Calculated properties

At the optB86b-vdW level, tetragonal Zr2Ta3C5 (zirconium tantalum carbide) in I4/mmm, No. 139 shows a density of electronic states g(E) within roughly 0.2 eV on either side of the Fermi level of 0.311 states/eV per atom.